Simulation summary

When solid Ti(C5H5)(NMe2)2Cl (molecular crystal, space group P21/c, 4 formula units per primitive cell) is calculated with PBE0-D4//rev-vdW-DF2 (remark: the same calculation in rev-vdW-DF2 missed its lab check on differences between like compounds; melting and decomposition are ignored; this method overstates metal-organics' vapor pressures, on average over tenfold), the decimal logarithm of the saturated vapour pressure in Pa at 25 °C is 1.7, the decimal logarithm of the saturated vapour pressure in Pa at 75 °C is 3.7, the decimal logarithm of the saturated vapour pressure in Pa at 125 °C is 5.2 and the T_sub at a vapor pressure of 1 Torr is 308 K.
When solid In2(C6H12NO)2(Me)4 (C6H12NO has SMILES CC([O-])=NC(C)(C)C) (molecular crystal, space group P-1, hypothetical packing copied from the Al analogue) is calculated with r2SCAN-D4//rev-vdW-DF2 (remark: the same calculation in rev-vdW-DF2 missed its lab check on differences between like compounds; melting and decomposition are ignored; this method overstates metal-organics' vapor pressures, on average over tenfold), the decimal logarithm of the saturated vapour pressure in Pa at 25 °C is 0.4, the decimal logarithm of the saturated vapour pressure in Pa at 75 °C is 3.0, the decimal logarithm of the saturated vapour pressure in Pa at 125 °C is 4.9 and the T_sub at a vapor pressure of 1 Torr is 330 K.